{"compound": "Ba8Ag2Zn", "space_group": "C2/m", "method": "r2SCAN meta-GGA", "enthalpy of formation [eV per atom]": -0.09}
{"compound": "CsIn4I5", "space_group": "C2/m", "method": "r²SCAN+rVV10", "enthalpy of formation [eV per atom]": -0.71}
{"compound": "Rh2Pd5Pt5", "space_group": "C2/m", "method": "r2SCAN meta-GGA", "enthalpy of formation [eV per atom]": -0.01}
{"compound": "Ba5NiAu", "space_group": "C2/c", "method": "r2SCAN meta-GGA", "enthalpy of formation [eV per atom]": -0.15}
{"compound": "Li2Cu2UTe4", "space_group": "C2/m", "method": "r²SCAN+rVV10", "enthalpy of formation [eV per atom]": -0.71}
{"compound": "Y2Fe14B", "space_group": "P4_2/mnm", "method": "r2SCAN meta-GGA", "enthalpy of formation [eV per atom]": -0.09}
{"compound": "Mo5Al", "space_group": "C2/m", "method": "r2SCAN meta-GGA", "enthalpy of formation [eV per atom]": -0.08}
{"compound": "Zr3Rh2Pd", "space_group": "Cmmm", "method": "r2SCAN meta-GGA", "enthalpy of formation [eV per atom]": -0.72}
{"compound": "HgNp(PO4)2", "space_group": "C2/m", "method": "r²SCAN+U", "enthalpy of formation [eV per atom]": -2.50}
{"compound": "Pt3InSb2", "space_group": "Cmcm", "method": "r2SCAN meta-GGA", "enthalpy of formation [eV per atom]": -0.54}
{"compound": "Sc6Ti7Ni16", "space_group": "Fm-3m", "method": "r2SCAN meta-GGA", "enthalpy of formation [eV per atom]": -0.46}
{"compound": "K2H2Se", "space_group": "C2/c", "method": "r2SCAN meta-GGA", "enthalpy of formation [eV per atom]": -0.78}
{"compound": "ZrIn5", "space_group": "Cm", "method": "r2SCAN meta-GGA", "enthalpy of formation [eV per atom]": -0.13}
{"compound": "In5Te", "space_group": "Cm", "method": "r2SCAN meta-GGA", "enthalpy of formation [eV per atom]": -0.09}
{"compound": "AcScGeO5", "space_group": "C2/c", "method": "r2SCAN meta-GGA", "enthalpy of formation [eV per atom]": -3.13}
{"compound": "Re2SbO6", "space_group": "C2/c", "method": "r2SCAN meta-GGA", "enthalpy of formation [eV per atom]": -1.62}
{"compound": "Ba3Ag3In8", "space_group": "Immm", "method": "r2SCAN meta-GGA", "enthalpy of formation [eV per atom]": -0.42}
{"compound": "Au3SnBi", "space_group": "P2_1/c", "method": "r2SCAN meta-GGA", "enthalpy of formation [eV per atom]": 0.00}
{"compound": "MgNi2In2", "space_group": "P-3m1", "method": "r2SCAN meta-GGA", "enthalpy of formation [eV per atom]": -0.21}
{"compound": "Zr2CoSb", "space_group": "P2_1/m", "method": "r2SCAN meta-GGA", "enthalpy of formation [eV per atom]": -0.57}
{"compound": "Y2Ni4PdAs3", "space_group": "P-4m2", "method": "r2SCAN meta-GGA", "enthalpy of formation [eV per atom]": -0.79}
{"compound": "Co2TaSe3", "space_group": "P2_1/m", "method": "r²SCAN+rVV10", "enthalpy of formation [eV per atom]": -0.50}
{"compound": "La2RuCu", "space_group": "Amm2", "method": "r2SCAN meta-GGA", "enthalpy of formation [eV per atom]": -0.19}
{"compound": "Lu3Mn3Ga2Si", "space_group": "P-62m", "method": "r2SCAN meta-GGA", "enthalpy of formation [eV per atom]": -0.54}